Crystal	Symmetry	Theory	ρ [g/cm³]	Energy relative to competing phases [meV/atom]	Cohesive energy of the solid [eV atom⁻¹]
orthorhombic Al3GaSb3As	Pmn21	r2SCAN+rVV10	4.49	31	3.51